DFT results

Compound; System; Method; Result
gaseous WO2F2; -; PBE0-D3(BJ); "W-F distance (centre to ligand) 1.842 Å; W-O distance (centre to ligand) 1.687 Å; intrinsic atomic orbital charge on the central W 2.09 e; Bader charge on the central W 3.02 e"
pre-reactive complex in the gas-phase reaction of WF6 with Si(NH2)3 to give WF5 and SiF(NH2)3; "doublet; second reactant: a molecular model of a K centre, which is a threefold Si with an unpaired electron; surface modeled: silicon nitride"; ωB97X-D3(BJ); "W-F distance (bond that the reaction breaks) 1.83 Å; W-F Mayer bond order (bond that the reaction breaks) 1.10; Si-F distance (bond that the reaction forms) 3.40 Å; Si-F Mayer bond order (bond that the reaction forms) 0.00"